Computed values

When the band of the bend of OH bonded to two Hf (mixed with the Hf-O stretch of OH bonded to two Hf; the 4th highest in wavenumber of 5 such; one mode per cell) at the reacting site after the step O-H* + HfCl4 → O-HfCl3* + HCl on hydroxylated m-HfO2(-111) surface (OH coverage: 2.3 nm⁻² terminal, 2.3 nm⁻² bridging) (simulation cell of 1.3 nm²) is calculated with rev-vdW-DF2 (remark: such values missed their lab check in r2SCAN+rVV10; the product may have lower forms; less sure, as it couples to atoms that were held), the harmonic wavenumber is 592 cm-1. We ran r²SCAN+rVV10 on the band of the C-C stretch of CH bonded to two C and Hf (the higher in wavenumber of 2 such; 2 modes per cell) at the reacting site before the step O-Hf(C5H5)(NMe2)2* → O-HfH(C5H5)(NMe2)* + MeN=CH2 (earlier: HfCp(NMe2)3 binds at O-H and loses NMe2 as HNMe2) on OH-terminated α-cristobalite SiO2(101) with 4.9 single Si-OH groups per nm² (simulation cell of 1.6 nm²) (remark: such values missed their lab check in r2SCAN+rVV10) and found that its harmonic wavenumber (intensity-weighted mean) is 1394 cm-1 and its harmonic wavenumber with D in place of H is 1365 cm-1.